Formula, Symmetry, Case, Functional, Remark, Result, observed
Ir2 Ni1 Pt1, I-4m2, -, MS-PBEl, "doubtful: the average over energy may be far from the value at the Fermi level itself, and can even change the other way", mean density of states in a window of roughly ±0.2 eV centred on EF 1.146 states/eV per atom, -
orthorhombic tungsten monoboride, -, under uniaxial strain of +0.8% in the [010] direction, DFT-r2SCAN, -, "mean density of states in a window of roughly ±0.2 eV centred on EF 0.383 states/eV per atom; ⟨vF⟩ 6.818 10⁵ m/s; elastic strain energy 0.824 meV atom⁻¹; uniaxial stress (+ tensile, − compressive) 2.895 GPa", -
hexagonal niobium diboride, -, +1.2% equibiaxial strain in (10-10), SG4, -, mean density of states in a window of roughly ±0.2 eV centred on EF 0.352 states/eV per atom; ⟨vF⟩ 8.049 10⁵ m/s; elastic strain energy 5.145 meV atom⁻¹; average in-plane stress (tensile positive) 7.609 GPa, -
CaAg6Ge2, P4/mmm, -, HSEsol+SOC, -, mean density of states in a window of roughly ±0.2 eV centred on EF 0.210 states/eV per atom, -
Mn1 Ti4, I4/m, -, DFT-HSE06, -, mean density of states in a window of roughly ±0.2 eV centred on EF 0.744 states/eV per atom; G_VRH 60.45 GPa; E_Hill 158.4 GPa; C11 229.6 GPa; C12 108.3 GPa; C13 68.93 GPa, -
VAg8, I4/mmm, -, WC, -, mean density of states in a window of roughly ±0.2 eV centred on EF 0.700 states/eV per atom; spin polarisation near the Fermi level 48.88 %; max. atomic spin moment ms 2.478 μB, -
S1 Se3 Sn1 Zr1, Cm, +1.6% equibiaxial strain in (100), r²SCAN+D3(BJ)-ATM, -, mean density of states in a window of roughly ±0.2 eV centred on EF 0.141 states/eV per atom; elastic strain energy 4.507 meV atom⁻¹; average in-plane stress (tensile positive) 1.743 GPa, -
Bi1 Mn3, Cmcm, -, DFT-r2SCAN, -, mean density of states in a window of roughly ±0.2 eV centred on EF 0.407 states/eV per atom; spin polarisation near the Fermi level -4.10 %; max. atomic spin moment ms 4.203 μB, -
N2 Ni3, R-3c, in the Cr3N2 lattice, DFT-HSE06, -, mean density of states in a window of roughly ±0.2 eV centred on EF 0.368 states/eV per atom, -
Cu2 Li1 Mg3, P4/mmm, in the Mg3LiAg2 lattice, OFR2, -, mean density of states in a window of roughly ±0.2 eV centred on EF 0.358 states/eV per atom, -
YMn2Ga2, P4/nmm, -, DFT-PBEsol, doubtful, mean density of states in a window of roughly ±0.2 eV centred on EF 0.779 states/eV per atom, -
Nb3 Se1, Pm-3n, -, MS-B86bl, -, mean density of states in a window of roughly ±0.2 eV centred on EF 0.540 states/eV per atom, -
InGaNSb, P3m1, on the lattice of InAlNSb, DFT-r2SCAN, "doubtful: the k-mesh, or the interpolation on it, may be too coarse", mean density of states in a window of roughly ±0.2 eV centred on EF 0.254 states/eV per atom, -
Fe2 Mn1 Ni4 Pt1, P4/mmm, -, DFT-HSE06, -, mean density of states in a window of roughly ±0.2 eV centred on EF 0.355 states/eV per atom; spin polarisation near the Fermi level -46.96 %; max. atomic spin moment ms 3.752 μB, -
D019 Fe3Ga, P63/mmc, -2% uniaxial strain along [0001], TASK, -, mean density of states in a window of roughly ±0.2 eV centred on EF 0.582 states/eV per atom; spin polarisation near the Fermi level -41.57 %; max. atomic spin moment ms 2.595 μB, "unstrained Fe3Ga (Fm-3m): ordered moment 1.5 μB (for Fe, 298 K, site A)"
Al5 Ru3 Ti1, Imm2, -, DFT-PBEsol, -, mean density of states in a window of roughly ±0.2 eV centred on EF 0.440 states/eV per atom, -
Cd1 In1 Li2, F-43m, -, LAK, -, mean density of states in a window of roughly ±0.2 eV centred on EF 0.238 states/eV per atom; ⟨vF⟩ 11.71 10⁵ m/s, -
Ba1 Ge2 Pb1 Ru1, I4mm, -, LDA (VWN), -, mean density of states in a window of roughly ±0.2 eV centred on EF 0.679 states/eV per atom, -
Ca2 O6 Ta1 Ti1, R3, -, MS-PBEl, -, mean density of states in a window of roughly ±0.2 eV centred on EF 0.249 states/eV per atom, -
Rh5Pd4, I4/mmm, -, DFT-PBEsol, -, mean density of states in a window of roughly ±0.2 eV centred on EF 1.967 states/eV per atom, -
TaMo7, P4/mmm, -0.8% uniaxial strain along [110], DFT-PBEsol, doubtful, mean density of states in a window of roughly ±0.2 eV centred on EF 0.526 states/eV per atom, -
Y3Pt2AuIn3, P-62m, -, DFT-r2SCAN, -, mean density of states in a window of roughly ±0.2 eV centred on EF 0.485 states/eV per atom, -
C1 In2 Mo2, P63/mmc, -, DFT (LDA), -, mean density of states in a window of roughly ±0.2 eV centred on EF 0.519 states/eV per atom, -
TiTa2MoO6, R3, -, DFT (LDA), -, mean density of states in a window of roughly ±0.2 eV centred on EF 0.739 states/eV per atom; max. atomic spin moment ms 0.000 μB, -
Au1 La1, Pnma, -, DFT-r2SCAN, -, mean density of states in a window of roughly ±0.2 eV centred on EF 0.783 states/eV per atom; G_VRH 18.23 GPa; E_Hill 50.44 GPa; VRH Poisson's ratio 0.383; longitudinal sound velocity vl (polycrystalline) 3.084 km/s; polycrystalline transverse sound velocity 1.342 km/s, -
TaO, P4/nmm, -, PBEsol+U, -, mean density of states in a window of roughly ±0.2 eV centred on EF 0.633 states/eV per atom; ⟨vF⟩ 3.870 10⁵ m/s, -
Fe (iron), Fm-3m, under uniaxial strain of +0.5% in the [111] direction, DFT (LDA), -, mean density of states in a window of roughly ±0.2 eV centred on EF 1.612 states/eV per atom; ⟨vF⟩ 3.791 10⁵ m/s; spin polarisation near the Fermi level -6.11 %, -
Bi1 Pd2 Te1, P-6m2, -, r²SCAN+SOC, -, mean density of states in a window of roughly ±0.2 eV centred on EF 0.518 states/eV per atom; ⟨vF⟩ 5.468 10⁵ m/s, -
Al4 Ir1 Rh3, P4/mmm, pressurized to 5 GPa, DFT-PBEsol, -, mean density of states in a window of roughly ±0.2 eV centred on EF 0.278 states/eV per atom, -
Cr2 Pt1 Rh1, Cmmm, -, rev-vdW-DF2, not the ground state; doubtful, mean density of states in a window of roughly ±0.2 eV centred on EF 1.242 states/eV per atom; ⟨vF⟩ 2.894 10⁵ m/s, -
ordered Ta0.125Nb0.875, Immm, in the TaMo7 lattice, DFT-PBEsol, -, mean density of states in a window of roughly ±0.2 eV centred on EF 1.301 states/eV per atom, -
ordered MgIn0.75Ga0.25, P4/mmm, -, TPSS, -, mean density of states in a window of roughly ±0.2 eV centred on EF 0.365 states/eV per atom, -